{"compound": "Ga6P5As (10-10)", "space_group": "P31m, No. 157", "system": "11.6 Å thick layer", "method": "SOGGA", "electron affinity (EA) [eV]": 3.9}
{"compound": "Mg3Y3Pt2Al (10-10)", "space_group": "P-62m, No. 189", "system": "12.9 Å thick layer", "method": "DFT-r2SCAN", "E_vac − EF [eV]": 3.2}
{"compound": "Mo15Co", "space_group": "Pm-3m, No. 221", "system": "neutral Co_{Mo} (site 1 of 4), supercell size: 32 atoms, chemical potential limit: Mo-rich", "method": "MACE-MPA-0 (machine-learned potential)", "formation enthalpy [eV]": -0.2}
{"compound": "Hf3GaN", "space_group": "Cmcm, No. 63", "method": "DFT-HSE06", "theoretical energy band gap [eV]": 0.0}
{"compound": "Zr6Zn5In", "space_group": "Immm, No. 71", "method": "DFT-r2SCAN", "average volume per atom [Å^3/atom]": 19}
{"compound": "Mg3Ru3Ga2B", "space_group": "P31m, No. 157", "system": "In_{Ga}, 1 of 6 replaced", "method": "DFT-HSE06", "mean density of states in a window of roughly ±0.4 eV centred on EF [states/eV per atom]": 0.339}
{"compound": "Ti2WCu", "space_group": "P4/mmm, No. 123", "system": "neutral V_{Ti}, 32-atom supercell", "method": "DFT-r2SCAN", "remark": "doubtful: a label or description may not fit the structure that was computed", "mean radial shift ⟨Δr⟩ of the defect's first neighbours (negative if inward) [angstrom]": -0.011}
{"compound": "WIr2Ga (110)", "space_group": "P4/mmm, No. 123", "system": "8.0 Å thick layer", "method": "DFT-HSE06", "theoretical energy band gap [eV]": 0.0}